Computed values

Hf9AlSi4 (space group #69), O_i by r²SCAN => binding energy of a single interstitial O atom 4.27 eV, volume change on inserting one O atom 7.7 Å3, Δμ_tot of the cell upon incorporation of a single O atom 0.00 μB
Co7Ge4 (space group #194) by r²SCAN => density 9.02 g cm⁻³, decomposition energy (negative if stable) 70 meV/atom, E_coh 4.42 eV per atom, density of states at the Fermi energy 0.45 per eV per atom
IrPd4Pt19Cu8 (space group Cmmm) by r²SCAN => density 17.46 g cm⁻³, decomposition energy (negative if stable) 9 meV/atom, E_coh 5.20 eV per atom, density of states at the Fermi energy 0.79 per eV per atom
MnP-type PdSn(210) surface by r²SCAN => E_vac − E_F 4.49 eV
Mg7Be16N15 (space group P-31m) by r²SCAN => density 3.02 g cm⁻³, decomposition energy (negative if stable) 51 meV/atom, E_coh 4.95 eV per atom
ZnBe3Te4 (space group #156) by r2SCAN+rVV10 => modulus of rigidity 36 GPa, Young's modulus E 90 GPa
Sn5O6 (space group #14), ion: O, by: vacancy, directions: 1 by a learned potential (on structures that it relaxed and DFT didn't) => E_m(V_O) along the lowest-barrier path (MLIP) 0.21 eV
TiCdAl2As4 (space group #82) by r²SCAN => volume 24.4 A^3/atom
Ba2Co7As24 (space group R-3) by LDA => modulus of rigidity 78 GPa, Young's modulus E 191 GPa
CaLa2Gd2MgSi2O12 (space group #142) by an estimate of Ce³⁺'s light (r2SCAN+U ΔSCF and a learned potential's force constants) => estimated ΔE_Stokes(Ce³⁺) 0.45 eV, estimated spectral width of each of the two luminescence bands of trivalent cerium at 300 K 283 meV
Sc4Ir3Hg2(001) surface (space group #139) by r²SCAN (remark: on (001), nearest to Hg) => r²SCAN barrier height E_b for dissociative chemisorption of gaseous H2 1.49 eV, DFT-r2SCAN transition-state energy for bond cleavage in H2 1.49 eV, r2SCAN dissociative adsorption energy of H2 (adjacent fragments) 1.00 eV
MnIrAl2 (space group #139) by r²SCAN => ΔH_f -0.72 eV per atom